First-principles data

1. K2PtBr4 (P4/mmm), +2% biaxial strain in the (001) plane, other dimensions held: LAK calculated band gap 1.65 eV
2. orthorhombic SnPb3O8 (Immm, #71): AM05 calculated band gap 0.00 eV
3. tetragonal HfSiC2 (P-4m2, #115), +2% (001) biaxial strain, out-of-plane dimension fixed: HSE06 calculated band gap 0.71 eV
4. MgZnSe2 (R-3m), +2% biaxial strain in the (0001) plane: HSEsol calculated band gap 1.10 eV